{"formula": "Fe5Zn4Si", "sg": "P4/mmm", "xc": "DFT (PBEsol)", "remark": "without LO-TO splitting", "highest-frequency Γ mode without LO–TO splitting [cm^-1]": 361}
{"formula": "PdFe", "sg": "Pm-3m", "xc": "optB86b-vdW", "remark": "not the ground state; without LO-TO splitting", "highest-frequency Γ mode without LO–TO splitting [cm^-1]": 176}
{"formula": "tetragonal hafnium silicide (Hf3Si2)", "sg": "P4/mbm, tetragonal", "xc": "DFT (PBEsol)", "remark": "without LO-TO splitting", "highest-frequency Γ mode without LO–TO splitting [cm^-1]": 420}
{"formula": "orthorhombic aluminum niobium oxide (AlNbO4)", "sg": "P21212, orthorhombic", "xc": "vdW-DF-cx", "remark": "without LO-TO splitting", "highest-frequency Γ mode without LO–TO splitting [cm^-1]": 826}
{"formula": "orthorhombic lithium gold iodide (Li3AuI4)", "sg": "Amm2, orthorhombic", "xc": "PET-OMat-S (machine-learned potential)", "remark": "without LO-TO splitting", "highest-frequency Γ mode without LO–TO splitting [cm^-1]": 309}
{"formula": "orthorhombic calcium nickel silicide (CaNiSi3)", "sg": "Cmmm, orthorhombic", "xc": "DFT (PBEsol)", "remark": "without LO-TO splitting", "highest-frequency Γ mode without LO–TO splitting [cm^-1]": 467}
{"formula": "orthorhombic CsPo", "sg": "Pbam, orthorhombic", "xc": "DFT (PBEsol)", "remark": "without LO-TO splitting", "highest-frequency Γ mode without LO–TO splitting [cm^-1]": 111}
{"formula": "CsKMgPb", "sg": "Ama2", "xc": "PET-OMAD-S (machine-learned potential)", "remark": "without LO-TO splitting", "highest-frequency Γ mode without LO–TO splitting [cm^-1]": 279}
{"formula": "trigonal manganese aluminum silicide (Mn2Al2Si)", "sg": "P-3m1, trigonal", "xc": "HSE06 hybrid DFT", "remark": "doubtful; without LO-TO splitting", "highest-frequency Γ mode without LO–TO splitting [cm^-1]": 351}
{"formula": "tetragonal As2CNa2", "sg": "I4/mmm, tetragonal", "xc": "WC", "remark": "without LO-TO splitting", "highest-frequency Γ mode without LO–TO splitting [cm^-1]": 1047}
{"formula": "BaSrZn4O6", "sg": "C2/m", "xc": "rigid-ion Morse (force field)", "remark": "doubtful: it relaxed to a cell whose proportions differ from the given one's by over 8%; without LO-TO splitting", "highest-frequency Γ mode without LO–TO splitting [cm^-1]": 651}
{"formula": "hexagonal tantalum vanadium nitride (Ta2V3N5)", "sg": "P-6m2, hexagonal", "xc": "SevenNet-l3i5 (machine-learned potential)", "remark": "without LO-TO splitting", "highest-frequency Γ mode without LO–TO splitting [cm^-1]": 823}
{"formula": "IrNi3Cu3", "sg": "I4mm", "xc": "MACE-MPA-0 (machine-learned potential)", "remark": "without LO-TO splitting", "highest-frequency Γ mode without LO–TO splitting [cm^-1]": 258}
{"formula": "orthorhombic niobium vanadium oxide (NbVO4)", "sg": "Pmn21, orthorhombic", "xc": "DFT (PBEsol)", "remark": "without LO-TO splitting", "highest-frequency Γ mode without LO–TO splitting [cm^-1]": 673}
{"formula": "triclinic C18H14O2S2", "sg": "P-1, triclinic", "case": "at 4 GPa", "xc": "PET-MAD-S 1.6+D3(BJ) (machine-learned potential)", "remark": "without LO-TO splitting", "highest-frequency Γ mode without LO–TO splitting [cm^-1]": 3236}
{"formula": "Sc6AsS4", "sg": "Cmcm", "xc": "SevenNet-l3i5 (machine-learned potential)", "remark": "without LO-TO splitting", "highest-frequency Γ mode without LO–TO splitting [cm^-1]": 369}